compound, functional, BTE-calculated LTC along the a axis at room temperature using r2SCAN [W/m·K], BTE-calculated b-direction phonon thermal conductivity κph at room temperature in r2SCAN [W/m·K], r2SCAN BTE lattice thermal conductivity along c at room temperature [W/m·K], "mean free path above which phonons carry half of the heat at room temperature (Boltzmann transport, r²SCAN) [nm]", "isotopically pure average lattice thermal conductivity at room temperature (r2SCAN, BTE) [W/m·K]", "four-phonon scattering rate of heat-carrying phonons normalized to their total rate at room temperature (Boltzmann equation, r2SCAN functional) [%]", measured
zinc-blende BAs, r2SCAN, 1408.43, 1408.43, 1408.43, 1298.6, 1654.90, 24.1, "thermal conductivity = 1300 W/(m K) (zincblende, single crystal, 298 K), thermal conductivity = 1000 W/(m K)"
t-ZrO₂, r2SCAN, 6.00, 6.00, 4.35, 2.9, 5.47, 12.7, "thermal conductivity = 2.5 W/(m K) (tetragonal, ceramic, 293 K, Y2O3-stabilised (Y-TZP)), thermal conductivity = 3 W/(m K) (tetragonal, ceramic, yttria-stabilised (Y-TZP))"